TbCu3Te3 (space group R-3) | r²SCAN | density 7.27 g/cm³ | energy above competing phases 40 meV/atom; vs expt.: TbCu3Te3 (trigonal, P-3): density 7.083 g/cm³ (pycnometric)
InAlTe2 (space group I4/mcm) | r²SCAN+rVV10 | density 5.44 g/cm³ | cohesive energy 3.30 eV/atom
ZrPt6Sn (space group P4/mmm) | r²SCAN+rVV10 | density 17.77 g/cm³ | energy above competing phases -3 meV/atom | cohesive energy 6.54 eV/atom | states at Fermi level 0.23 per eV per atom
Li2ZnSiS4 (space group Pmn21) | r²SCAN | density 2.53 g/cm³ | energy above competing phases 11 meV/atom | cohesive energy 3.81 eV/atom
BaBiAs2 (space group C2/m) | r²SCANh | density 6.59 g/cm³ | energy above competing phases 32 meV/atom
ScTiVO4 (space group P4322) | r²SCAN+U | density 4.23 g/cm³
PbYCuS3 (space group Pnma) | r²SCAN+rVV10 | density 5.90 g/cm³ | energy above competing phases -12 meV/atom | cohesive energy 4.79 eV/atom; vs expt.: PbYCuS3 (orthorhombic): density 5.818 g/cm³ (calculated from X-ray cell)
Ti3GeO8 (space group Cmmm) | r²SCAN+rVV10 | density 4.73 g/cm³ | energy above competing phases 29 meV/atom | cohesive energy 6.45 eV/atom
Cu7MnCr8O32 (space group P-1) | r²SCANh | density 4.21 g/cm³ | energy above competing phases 25 meV/atom
Bi2In2Se5 (space group P3m1) | r²SCAN+rVV10 | density 6.55 g/cm³ | energy above competing phases 13 meV/atom | cohesive energy 3.19 eV/atom
CaGa2S4 (space group Cccm) | r²SCAN+rVV10 | density 3.36 g/cm³ | energy above competing phases 18 meV/atom | cohesive energy 4.25 eV/atom
YPd3S4 (space group Pm-3n) | r²SCAN+rVV10 | density 6.07 g/cm³ | energy above competing phases 3 meV/atom | cohesive energy 4.80 eV/atom | states at Fermi level 0.43 per eV per atom
φ-AgIn2 | r²SCAN+rVV10 | density 8.51 g/cm³ | energy above competing phases -14 meV/atom | cohesive energy 2.87 eV/atom | states at Fermi level 0.37 per eV per atom
WFe15P64 (space group P1) | r²SCAN | density 4.37 g/cm³ | energy above competing phases 55 meV/atom | cohesive energy 3.98 eV/atom
CaNi2Zn3 (space group P6/mmm) | r²SCAN+rVV10 | density 6.45 g/cm³ | energy above competing phases 19 meV/atom | cohesive energy 3.13 eV/atom | states at Fermi level 0.46 per eV per atom
Sr3Al2N4 (space group Pnna) | r²SCAN | density 4.39 g/cm³ | energy above competing phases -31 meV/atom | cohesive energy 4.74 eV/atom; vs expt.: Sr3Al2N4 (orthorhombic): density 4.38 g/cm³ (single crystal, calculated from lattice parameters)
Ba2SrUO6 (space group Fm-3m) | r²SCAN | density 6.53 g/cm³ | energy above competing phases 74 meV/atom | cohesive energy 6.11 eV/atom
Fe5NiGa6 (space group Cmmm) | r²SCAN | density 8.19 g/cm³ | energy above competing phases 69 meV/atom | cohesive energy 3.86 eV/atom | states at Fermi level 0.32 per eV per atom
ScHfGe4 (space group Amm2) | r²SCAN | density 7.87 g/cm³ | energy above competing phases -6 meV/atom | cohesive energy 4.86 eV/atom | states at Fermi level 0.26 per eV per atom
Ti3GaN (space group Cmcm) | r²SCAN | density 5.58 g/cm³ | energy above competing phases -64 meV/atom | cohesive energy 5.51 eV/atom | states at Fermi level 0.56 per eV per atom
double perovskite Ca2AlNbO6 | r²SCAN | density 4.45 g/cm³ | energy above competing phases -25 meV/atom | cohesive energy 6.40 eV/atom
Bi2SiO5 (space group Cmc21) | r²SCAN+rVV10 | density 7.97 g/cm³ | energy above competing phases 2 meV/atom | cohesive energy 5.07 eV/atom
NbSe7F48 (space group R-3) | r²SCAN | density 3.21 g/cm³ | energy above competing phases 27 meV/atom | cohesive energy 3.06 eV/atom
elpasolite Cs2NaInBr6 | r²SCAN+rVV10 | density 4.35 g/cm³ | cohesive energy 3.07 eV/atom
CaPd2Cu (space group I4/mmm) | r²SCAN | density 7.96 g/cm³ | energy above competing phases 153 meV/atom | cohesive energy 3.93 eV/atom | states at Fermi level 0.33 per eV per atom
V3Cr4 (space group R3m) | PBEsol | density 7.25 g/cm³ | energy above competing phases 16 meV/atom | states at Fermi level 0.60 per eV per atom
γ-CuI (space group F-43m) | r²SCAN+rVV10 | density 5.91 g/cm³ | energy above competing phases 26 meV/atom | cohesive energy 2.96 eV/atom; vs expt.: density 5.62 g/cm³ (cubic), cohesive energy 2.66 eV per atom (heats of formation)
ScMg11Zn (space group C2/m) | r²SCAN | density 2.18 g/cm³ | energy above competing phases 76 meV/atom | cohesive energy 1.86 eV/atom | states at Fermi level 0.39 per eV per atom
Ag2MgSiTe4 (space group I-42m) | r²SCAN+rVV10 | density 5.24 g/cm³ | energy above competing phases 29 meV/atom | cohesive energy 3.15 eV/atom
anti-CdI2-type Ti2O (space group P-3m1) | r²SCAN | density 5.11 g/cm³ | cohesive energy 6.05 eV/atom | states at Fermi level 0.31 per eV per atom; vs expt.: density 5 g/cm³ (hexagonal, X-ray density)
Zn24TaV15O64 (space group Cm) | r²SCAN | density 5.07 g/cm³ | energy above competing phases 7 meV/atom | cohesive energy 5.00 eV/atom
Ba2ZnSi2O7 (space group C2/c) | r²SCAN+rVV10 | density 4.78 g/cm³ | energy above competing phases -25 meV/atom | cohesive energy 6.00 eV/atom; vs expt.: Ba2ZnSi2O7 (C2/c): density 4.75 g/cm³ (Eu-doped)